formula & space group & system & theory & remark & result \\
\hline
A15 trichromium silicide & - & neutral vacant Si site (Va$_{\mathrm{Si}}$), 32-atom simulation cell & GGA-PBE & - & average DOS within approximately ±0.4 eV of the Fermi level 0.704 states/eV per atom \\
monoclinic Al$_7$Cd & P2/m, no. 10 & - & optB88-vdW & - & average DOS within approximately ±0.4 eV of the Fermi level 0.412 states/eV per atom \\
A15 niobium stannide & - & neutral vacant Sn site (Va$_{\mathrm{Sn}}$), 32-atom simulation cell & GGA-PBE & - & average DOS within approximately ±0.4 eV of the Fermi level 1.207 states/eV per atom \\
tetragonal NiCoSi$_4$ & P4/mmm, no. 123 & - & GGA-PBEsol & - & average DOS within approximately ±0.4 eV of the Fermi level 0.189 states/eV per atom \\
monoclinic CuW$_2$Ti$_2$ & Cm, no. 8 & neutral vacant W site (Va$_{\mathrm{W}}$) (site 2 of 2), 25-atom simulation cell & optB88-vdW & - & average DOS within approximately ±0.4 eV of the Fermi level 1.054 states/eV per atom \\
orthorhombic Sn$_2$Ni$_2$CuAu$_3$ & Amm2, no. 38 & - & GGA-PBE & - & average DOS within approximately ±0.4 eV of the Fermi level 0.500 states/eV per atom \\
tetragonal Al$_2$CoRh & P4/mmm, no. 123 & neutral vacant Co site (Va$_{\mathrm{Co}}$), 32-atom simulation cell & GGA-PBE & - & average DOS within approximately ±0.4 eV of the Fermi level 0.349 states/eV per atom; spin polarization near the Fermi level 0.80 %; cell spin magnetic moment 0.227 μB; maximum spin magnetic moment on a single atom 0.062 μB \\
orthorhombic MnOF & Pnma, no. 62 & - & r2SCAN+rVV10 & - & average DOS within approximately ±0.4 eV of the Fermi level 0.151 states/eV per atom; spin polarization near the Fermi level 100 %; maximum spin magnetic moment on a single atom 3.795 μB \\
Pt (platinum) & - & - & revPBE & doubtful: the average over energy may be far from the value at the Fermi level itself, and can even change the other way & average DOS within approximately ±0.4 eV of the Fermi level 1.495 states/eV per atom \\
bcc tantalum metal & - & substitutional Mo atom (Mo$_{\mathrm{Ta}}$), 12.5% Mo-doped & GGA-PBE & - & average DOS within approximately ±0.4 eV of the Fermi level 1.215 states/eV per atom \\
orthorhombic NbTa$_5$N$_6$ & Pmm2, no. 25 & neutral antisite Nb on the Ta sublattice (Nb$_{\mathrm{Ta}}$) (site 1 of 3), 24-atom simulation cell & SCAN & - & average DOS within approximately ±0.4 eV of the Fermi level 0.066 states/eV per atom \\
θ-CuAl$_2$ & - & Pt atom occupying a Cu lattice site (Pt$_{\mathrm{Cu}}$), site fraction 1/8 & GGA-PBEsol & - & average DOS within approximately ±0.4 eV of the Fermi level 0.357 states/eV per atom \\